Simulation summary

## amorphous HfO$_{2}$ with 6.7×10¹⁴ OH/cm², reaction Si2H6 → SiH2(SiH3)* + H*, surface cell area 1.19 nm²
rev-vdW-DF2//r2SCAN+rVV10 results
remark: r2SCAN+rVV10 missed its lab check on barriers; a lower path may exist; one patch of a glass that a learned potential made; other bonds change too; the saddle may be that of another motion
activation barrier from the adsorbed state: 1.00 eV
apparent barrier (transition state vs. separated reactants): 0.50 eV